At the r2SCAN+rVV10 with HSE06 band edges level, monolayer Mo0.25W0.75S2 stacked on monolayer PtSe2 (remark: this method failed a lab check: barrier for holes) shows a valence band offset of PtSe2 with respect to Mo0.25W0.75S2 of 0.0785 eV.
According to r2SCAN+rVV10 with HSE06 band edges, a Si(111) [Fd-3m]/Si3N4(0001) [P63/m] junction has a valence band offset of Si with respect to Si3N4 of 1.72 eV and a conduction band offset of Si with respect to Si3N4 of -2.95 eV. In experiments on the interface of Si with Si3N4 (amorphous), the valence band offset is 1.78 eV (in size, film, (001) face, face is that of the Si substrate) and the conduction band offset is 2.2 eV (Si3N4's edge is the higher).